Compound & Space group & System & Method & Lowest ω$_{opt}$(Γ) (< 0 if imaginary) [cm⁻¹] \\
\hline
Ca2N & R-3m & -1.5% biaxial strain in the (0001) plane & revPBE & 169.8 \\